Calculations on MoCs2O2S2 (C2/c) (ε_biax = -3.6% in the (001) plane) with DFT-r2SCAN yield a unit cell dimension a of 11.54 Å, a lattice parameter b of 7.454 Å, a c lattice constant of 10.14 Å, a ρ_calc of 3.898 g/cc, a mean nearest-neighbour distance of 2.245 Å and a shortest bond length from Cs to its first coordination sphere of 3.016 Å.

Calculations on Nb2NiAl3 (P63/mmc) with DFT-r2SCAN yield a unit cell dimension a of 5.126 Å, a c lattice constant of 7.795 Å, a ρ_calc of 6.093 g/cc and a mean nearest-neighbour distance of 2.571 Å.